* tetragonal VIr: r2SCAN+rVV10 DOS near EF (about ±0.4 eV) 1.004 states/eV per atom
* Si8C5Ge3 (#8), P(Ge) defect (site 1 of 3), 1 of 6 replaced: BEEF-vdW DOS near EF (about ±0.4 eV) 0.131 states/eV per atom
* dicalcium cuprate (#71), Ge(Cu) defect, 1 of 5 replaced: optB88-vdW DOS near EF (about ±0.4 eV) 0.178 states/eV per atom
* Zr5C4N (#71), neutral V(C) defect (site 2 of 2), 30-atom simulation cell: HSE06 DOS near EF (about ±0.4 eV) 0.169 states/eV per atom